First-principles data

crystal, space group, theory, calculated E_g [eV]
Be5ZnO6, P31m, HSE06, 7.07